DFT results

Calculations on a (100)-oriented surface of Li3Mo2AlO6 (C2/m) (slab thickness = 4.5 Å) with LDA yield a work function of 4.23 eV.
Calculations on a sheet of TaPt3S8 with GGA-PBE yield a work function of 5.13 eV.
With r²SCAN, we obtain for a (100)-oriented surface of Mo2Re (Fmmm) (slab thickness = 6.2 Å) a work function of 3.97 eV.
Calculations on the (11-20) surface of Ru2PtNi (P3m1) (4.0 Å film) with GGA-PBEsol yield a work function of 4.84 eV.
With GGA-PBE, we obtain for a (11-20)-oriented surface of Ru2N (R-3m) (slab thickness = 6.9 Å) a work function of 5.56 eV.
Calculations on a (100)-oriented surface of W4BO (I-4m2) (slab thickness = 6.5 Å) with RPBE yield a work function of 4.15 eV.
Calculations on a (100)-oriented surface of ordered Si1.5Ge0.5C (I-4m2) (slab thickness = 8.1 Å) with GGA-PBEsol yield a work function of 4.56 eV.
Calculations on a (11-20)-oriented surface of NiAgIn3 (P3m1) (slab thickness = 7.0 Å) with LDA yield a work function of 4.47 eV.
Calculations on a (11-20)-oriented surface of TiS (P-6m2) (slab thickness = 11.3 Å) with GGA-PBEsol yield a work function of 3.62 eV.
With LDA, we obtain for a sheet of NbW3TeS3Se4 (remark: doubtful) a work function of 5.75 eV.
Calculations on the (10-10) surface of WN (P63mc) (7.5 Å film) with GGA-PBEsol yield a work function of 4.42 eV. Experiment gives WN (phase not stated) a work function of 5 eV (capacitor top electrode material).
Calculations on the (010) surface of ZrTiSi4 (Pmmn) (7.2 Å film) with GGA-PBEsol yield a work function of 4.26 eV.
With RPBE, we obtain for a (010)-oriented surface of NiAgCu4 (Cm) (slab thickness = 3.7 Å) a work function of 4.30 eV.
Calculations on a (010)-oriented surface of Ta3Mo2 (Fmmm) (slab thickness = 9.2 Å) with BLYP yield a work function of 3.91 eV.
Calculations on a (110)-oriented surface of CsCl-type BeNi (slab thickness = 11.0 Å) with GGA-PBEsol yield a work function of 5.27 eV.
Calculations on a (101)-oriented surface of Zr2Ga (I4/mcm) (slab thickness = 8.4 Å) with r²SCAN yield a work function of 3.58 eV.